Q: What does r2SCAN give for PuTlO3 (No. 127)?
A: The density ρ is 10.17 g/cm³, the decomposition energy (negative if stable) is 107 meV/atom and the cohesive energy (E_coh) is 5.11 eV/atom.

Task: estimate the r2SCAN result for HfTa4C5 (I4/m).
Answer: density ρ 14.10 g/cm³, decomposition energy (negative if stable) 1 meV/atom, cohesive energy (E_coh) 8.41 eV/atom and N(E_F) 0.28 per eV per atom

Q: What does r2SCAN give for TaZrN3 (No. 62)?
A: The density ρ is 9.83 g/cm³, the cohesive energy (E_coh) is 7.05 eV/atom and the N(E_F) is 0.081 per eV per atom.

Q: What does r2SCAN+U give for Ru4Mn3CeO12 (No. 204)?
A: The density ρ is 6.95 g/cm³, the decomposition energy (negative if stable) is 58 meV/atom and the N(E_F) is 0.39 per eV per atom.

Task: estimate the rev-vdW-DF2 result for BSCl (No. 38).
Answer: density ρ 1.99 g/cm³ and decomposition energy (negative if stable) 54 meV/atom

Task: estimate the r2SCAN result for cubic perovskite cesium strontium chloride.
Answer: density ρ 2.98 g/cm³, decomposition energy (negative if stable) 14 meV/atom and cohesive energy (E_coh) 3.89 eV/atom

Q: What does PBE give for PbPtYLi (No. 216)?
A: The density ρ is 10.31 g/cm³, the decomposition energy (negative if stable) is 32 meV/atom, the cohesive energy (E_coh) is 4.31 eV/atom and the N(E_F) is 0.01 per eV per atom.

Task: estimate the PBE result for TmLi3 (No. 225).
Answer: density ρ 3.47 g/cm³, decomposition energy (negative if stable) 234 meV/atom and N(E_F) 1.09 per eV per atom